{"formula": "hexagonal RbLiCrO4 (rubidium lithium chromium oxide)", "sg": "P63", "xc": "GGA-PBE", "calculated E_gap [eV]": 2.89}
{"formula": "Sc2ZrAs2Se2", "sg": "C2/m", "xc": "r²SCAN+rVV10", "enthalpy of formation [eV atom⁻¹]": -1.59}
{"formula": "NaLu2F7", "sg": "C2", "xc": "r²SCAN", "enthalpy of formation [eV atom⁻¹]": -4.09}
{"formula": "cubic Ba2LaPuO6 (barium lanthanum plutonium oxide)", "sg": "Fm-3m", "xc": "r²SCAN", "atomic volume [Å3/atom]": 17.8}
{"formula": "Ta2W3Re2Ni2", "sg": "I4/mmm", "xc": "r²SCAN", "bulk modulus B_0 [GPa]": 297}
{"formula": "MnCoB8", "sg": "P2/m", "xc": "r²SCAN", "atomic volume [Å3/atom]": 7.2}
{"formula": "alpha-anhydrous magnesium chloride", "sg": "R-3m", "xc": "diffusion Monte Carlo on cohesion (with LDA's fixed nodes)", "atomisation energy per atom calculated with diffusion QMC [eV atom⁻¹]": 3.58, "expt.": "cohesive energy = 247 kcal/mol (total bonding energy per mole of formula units)"}
{"formula": "hexagonal Mn3SeS2", "sg": "P-62m", "xc": "r²SCAN", "maximum atomic magnetic moment μ_max [μ_B]": 4.25, "magnetisation μ_0M [T]": 0.00, "energy by which FM order is favored over the best competing order [meV per magnetic atom]": -206}
{"formula": "trigonal intermetallic TiVBe4", "sg": "P-3m1", "xc": "r²SCAN", "maximum atomic magnetic moment μ_max [μ_B]": 0.92, "magnetisation μ_0M [T]": 0.00, "Fermi-level spin polarization magnitude [%]": 0.0, "energy by which FM order is favored over the best competing order [meV per magnetic atom]": -6}
{"formula": "orthorhombic LiSrAs (lithium strontium arsenide)", "sg": "Pnma", "xc": "r²SCAN+rVV10", "magnetic moment [μ_B/atom]": 0.00}
{"formula": "wurtzite manganous oxide", "xc": "r²SCAN+U+rVV10", "crystal density [g/cm³]": 4.48, "energy above the lowest-energy combination of other phases [meV atom⁻¹]": 28, "expt.": "MnO (Fm-3m): density = 5.37 g/cm³ (296 K)"}
{"formula": "orthorhombic K3O(N3)", "sg": "Cmmm", "xc": "r²SCANh", "calculated E_gap [eV]": 2.15}